Simulation summary

bare W(110), Mo atom (in Cl4Mo; bonded to 4 Cl, and to 2 W of the surface) of the adsorbed product of the step MoCl5 → MoCl4* + Cl*, coverage 0.88 per nm²
functional: PBEsol ΔSCF on r2SCAN+rVV10 geometries
remark: its lab check passed, but had no case like this; its calibration, in a metal, may not carry over; the product may have lower forms; less sure for a transition metal in a compound
E$_B$(Mo 3d5/2) (E$_F$ = 0, calibrated to one experimental line): 227.79 eV

wurtzite-type GaN with yttrium substituted on 16.7% of the cation sites, (0001) film, -2% biaxial strain, one Ga$_{40}$Y$_8$N$_{48}$ SQS
functional: DFT (LDA)
remark: not checked against measurements
electromechanical coupling factor kt²: 2.5 %

electron-induced heterolytic cleavage CoF$_3$ → CoF$_2$⁺ + F⁻ in the gas phase
functional: PBE0-D3(BJ)//ωB97X-D3(BJ)
remark: not checked against measurements
0 K thermochemical limit for the reaction: 10.80 eV

polar orthorhombic (Pca21) ZrO2 with Y on 6.25% of the cation sites and compensating vacancies on 1.56% of the O sites, (001) film at -2% biaxial strain, one quasi-random Zr30Y2O63 cell, lowest unconstrained path found for polarization reversal in 32 formula units
functional: r2SCAN+rVV10
transition-state volume per cation: 33.32 Å³
calculated VBM–CBM gap (at the transition state): 4.1 eV

M-phase (P21/c) HfO$_2$ (100) film with 6 layers of metal ions and vacuum on both sides, 2 O replaced by 2 F apiece on each surface per 27 Å² cell
functional: HSE06 on r2SCAN+rVV10 geometries
remark: this method missed its lab check; the k-mesh can miss a band edge
ionization energy from the bulk VBM averaged over both surfaces: 8.29 eV

Hf_Ta in TaSi$_2$(10-12) (Si-terminated, site depth 0.8 Å)
functional: r2SCAN+rVV10 on rescaled rev-vdW-DF2 geometries
remark: the same calculation in rev-vdW-DF2 missed its lab check on pure metals
substitutional formation energy E$_{form}$ (Hf supplied by solid hafnium, Ta removed to solid tantalum): -0.20 eV
segregation energy ΔE$_{seg}$ referenced to a like site 4.2 Å beneath the surface (negative values favour this site): -0.26 eV

cleavage of adsorbed SiI$_3$N(C(CH$_3$)(NCH$_3$))(CH$_3$) into surface-bound N,N'-dimethylacetamidinate and SiI$_3$ on the nickel-terminated (100) face of delta-Ni$_2$Si (axes chosen so that b < a < c), Me-amd: N,N'-dimethylacetamidinate
functional: harmonic transition-state theory on optB88-vdW//rev-vdW-DF2
remark: the same calculation in rev-vdW-DF2 missed its lab check on barriers; the path may rise further; only an estimate, as no saddle converged; further bonds break past the saddle
base-10 logarithm of the per-site reverse rate constant in s⁻¹ at 300 °C and unit coverages: -3.0
log10 of the reactive uptake coefficient per gas-surface collision at T = 300 °C: 0.0

DyAlO3 in Pnma
functional: DFT (LDA)
remark: this method missed its lab check; 4f levels left out
calculated VBM–CBM gap: 5.8 eV

gaseous Sn(vinyl)4
functional: PBE0-D3(BJ)
permanent electric dipole moment: 0.07 D
HOMO energy level: -7.48 eV
calculated HOMO-LUMO separation: 6.94 eV
ZPE: 439.3 kJ/mol
standard-state entropy at 298 K: 486 J/(mol K)
calculated harmonic wavenumber of the strongest IR absorption band: 482 cm⁻¹

aqueous [Sb(C4H3O6)(OH)]⁻, distorted trigonal pyramidal, singlet, ligand bound by 1 alcohol O and 1 carboxyl O, protonated at alcohol O; ligand, in any protonation state: L-tartrate
functional: ωB97M-V/SMD//B3LYP-D4 with no outer waters
IAO charge on Sb: 1.69 e
intrinsic atomic orbital charge on the L-tartrate ligand: -2.13 e
net IAO charge on coordinated hydroxide: -0.55 e
charge of the most positive hydrogen atom in the intrinsic atomic orbital basis: 0.393 e

bare Ru(0001), reaction Ru(EtCp)(NC4H4) → C11H12NRu* + H* (by C-H scission; Ru(EtCp)(NC4H4) = (ethylcyclopentadienyl)(pyrrolyl)ruthenium) at a full inhibitor layer of bis(dimethylamino)dimethylsilane (bound by SiMe2(NMe2)2 → SiC6H17N2* + ½ H2; 1.9 per nm²), 1.57 nm² cell, gas at 10 Pa
functional: transition-state theory on rev-vdW-DF2//r2SCAN+rVV10
remark: not checked against measurements; an unconfirmed saddle; with estimated vibrations
Arrhenius activation energy of the surface reaction starting from the adsorbed state at 250 °C: 1.29 eV
log10 of the first-order rate constant for reaction of the adsorbed species, in s⁻¹, at 250 °C: 0.2
decadic logarithm of the reverse reaction rate constant, k in s⁻¹, at 250 °C: 8.3
log10 of the reactive sticking coefficient at 250 °C: -12.6

clean Mo(110) surface, C atom (in C8H13Pt; bonded to H and 2 C, and to 2 Mo of the surface) of the adsorbed product of the step Pt(MeCp)Me3 → Pt(MeCp)Me2* + Me*, surface coverage 0.89 nm⁻²
functional: r2SCAN ΔSCF on r2SCAN+rVV10 geometries
remark: not checked against measurements; the product may have lower forms
core-level C 1s binding-energy shift (relative to C bonded to H, 2 C and Pt in gaseous Pt(MeCp)Me3, 1.43, 1.43 and 2.33 Å from its heavy neighbours, after adding the adsorbate-free surface's work function): -1.23 eV
initial-state part of the C 1s shift (relative to C bonded to H, 2 C and Pt in gaseous Pt(MeCp)Me3, 1.43, 1.43 and 2.33 Å from its heavy neighbours, after adding the adsorbate-free surface's work function): 1.25 eV
final-state (screening) part of the C 1s shift (relative to C bonded to H, 2 C and Pt in gaseous Pt(MeCp)Me3, 1.43, 1.43 and 2.33 Å from its heavy neighbours, after adding the adsorbate-free surface's work function): -2.48 eV